Calculated properties

crystal & space group & system & functional & volume change [%] \\
\hline
Mg₂SSe & No. 156 & at a pressure of 4 GPa & GGA-PBE & -6.728 \\
GeBi₂S₂Te₂ & No. 119 & at a pressure of 8 GPa & GGA-PBEsol & -11.50 \\
Cs₂AuMnCl₆ & No. 164 & at a pressure of 2 GPa & GGA-PBE & -10.86 \\
Eu₂CdZn & No. 123 & at a pressure of 1 GPa & GGA-PBEsol & -2.292 \\
Al₂BN₃ & No. 156 & at a pressure of 2 GPa & r²SCAN & -0.822 \\
Co₅Ge₂Si₃ & No. 123 & at a pressure of 6 GPa & GGA-PBEsol & -2.719 \\
ZrHfO₄ & No. 115 & at a pressure of 9 GPa & GGA-PBE & -4.609 \\
HfSnO₄ & No. 88 & at a pressure of 4 GPa & r²SCAN & -1.899 \\
NaYAsBr & No. 160 & at a pressure of 2 GPa & LDA & -5.243 \\
Bi₂ScAlO₆ & No. 123 & at a pressure of 8 GPa & r²SCAN & -3.937 \\
ScGa₂AlN₄ & No. 111 & at a pressure of 4 GPa & GGA-PBEsol & -2.140 \\
W₂MoO₉ & No. 123 & at a pressure of 10 GPa & GGA-PBE & -3.990 \\
Cu2ZnSnSe4 & I-42m & at 6 GPa & GGA-PBEsol & -7.292 \\
La2ScAlO6 & P4/mmm & at 7.5 GPa & GGA-PBEsol & -3.596 \\
nitratine (nitrate of soda) & - & at a pressure of 8 GPa & GGA-PBEsol & -16.45 \\
berlinite aluminum orthophosphate & - & at a pressure of 10 GPa & GGA-PBE & -19.04 \\
ScAlO₃ (scandium orthoaluminate) & No. 161 & at a pressure of 2 GPa & GGA-PBEsol & -1.073 \\
Ti₂Si₃C₅ & No. 156 & at a pressure of 2 GPa & r²SCAN & -0.993 \\
SnSi4C3Ge2 & P3m1 & at 2.5 GPa & GGA-PBEsol & -2.054 \\
Ba₃Au₂ & No. 148 & at a pressure of 1 GPa & GGA-PBEsol & -3.852 \\
Ca₂CdSnCl₈ & No. 99 & at a pressure of 1.5 GPa & PBE+D3(BJ) & -4.997 \\
BiSbO4 & P-4m2 & at 8 GPa & GGA-PBE & -6.232 \\
CoRh & No. 123 & at a pressure of 6 GPa & GGA-PBE & -2.492 \\
GaBNP & No. 156 & at a pressure of 10 GPa & GGA-PBE & -5.569 \\